DFT results

[optB88-vdW] ordered Zr0.5Ti0.5CoGe (Cm): D(E) averaged from about 0.4 eV below to about 0.4 eV above EF = 0.806 states/eV per atom